First-principles data

We ran r2SCAN ΔSCF on HSE06 geometries on a Zr atom (bonded to 1 H at 2.01 Å and 7 O at 2.08 to 2.48 Å; bonded to the added H; 4.9 Å into the amorphous ZrO2 from the interface) at interstitial H (charge -1; 5.2 Å into the amorphous ZrO2 from the interface) in a stack of a-ZrO2 on a-Al2O3 (remark: atoms' shifts narrowly missed their lab check; one small model of the interface; includes a wider rearrangement of the stack) and found that its Zr 3d binding energy shift with respect to the same atom without the defect is -0.29 eV.
We ran r2SCAN ΔSCF on Ge on Al's site next to Zr on Al's site in wurtzite AlN in P63mc (charge 0, atom: Zr with 4 N at 2.01 to 2.14 Å, part of the defect) (remark: such values missed their lab check, which had only other elements) and found that its Zr 3d BE shift referenced to the zirconium-on-aluminum defect with charge +1 is -1.00 eV, its initial-state Zr 3d binding-energy shift with respect to the Zr_Al defect with charge +1 is -0.81 eV and its final-state relaxation contribution to the Zr 3d BE shift (reference: Zr on the Al sublattice at charge +1) is -0.19 eV.